Calculated properties

MgYPtGe2 [I-4m2] / GGA-PBEsol (remark: without LO-TO splitting) / maximum zone-center phonon frequency (no LO-TO splitting) 313 cm⁻¹
Tl2SiSe3 [P-1] / HSE (remark: without LO-TO splitting) / maximum zone-center phonon frequency (no LO-TO splitting) 465 cm⁻¹
CdInAlSe3Te [P1], [100] axis strained uniaxially by +3.6% / GGA-PBEsol (remark: without LO-TO splitting) / maximum zone-center phonon frequency (no LO-TO splitting) 348 cm⁻¹
PbCaF4 [I4_1/amd] / r²SCAN (remark: without LO-TO splitting) / maximum zone-center phonon frequency (no LO-TO splitting) 362 cm⁻¹
CaCdZn5Se7 [R3m] / PET-OMat-S (machine-learned potential) (remark: without LO-TO splitting) / maximum zone-center phonon frequency (no LO-TO splitting) 271 cm⁻¹
Al5P2As2Bi [R3m], (0001)-plane biaxial strain: -1.5% / r²SCAN (remark: without LO-TO splitting) / maximum zone-center phonon frequency (no LO-TO splitting) 443 cm⁻¹
Cu4TiTe4 [I-42m], [110] axis strained uniaxially by +1.5% / GGA-PBEsol (remark: without LO-TO splitting) / maximum zone-center phonon frequency (no LO-TO splitting) 282 cm⁻¹
W2Ru3Al [P4/mmm] / GGA-PBEsol (remark: without LO-TO splitting) / maximum zone-center phonon frequency (no LO-TO splitting) 338 cm⁻¹